Calculated properties

SCAN gives a neutral Nb-on-Al antisite (next to 6 Al and 8 Ru) in Nb2Ru7Al5 [P2/m] (28-atom cell) (remark: doubtful: the average over energy may be far from the value at the Fermi level itself, and can even change the other way) an average DOS within approximately ±0.4 eV of the Fermi level of 0.384 states/eV per atom.
r2SCAN meta-GGA predicts that the (110) facet of AlCuNiTi [F-43m] (6.2-Å-thick slab) has a work function of 4.37 eV.
HSE06 hybrid DFT predicts that Pd6La2P [R-3m] has a calculated energy band gap of 0.00 eV.
HSE06+D3(BJ) predicts that Mo2Nb2S3Se5 [Cm] (remark: doubtful: it includes the strain energy of another functional's geometry) has a heat of formation of -0.97 eV/atom.